Simulation summary

Formula & Space group & System & Theory & Computed band gap [eV] \\
\hline
NbOBr2 & No. 5 & atomically thin sheet, 2 layers & HISS & 2.3 \\